Simulation summary

## Np (space group P4/nmm), +1% biaxial strain in the (001) plane
hybrid DFT (HSE06) results
calculated band gap: 0.0 eV
measured: unstrained Np (β, P4/nmm): band gap 0 eV (metallic, no gap)

## GeH4 (space group C2/c)
DFT (LDA) results
remark: doubtful: it relaxed to a cell whose proportions differ from the given one's by over 8%
calculated band gap: 0.6 eV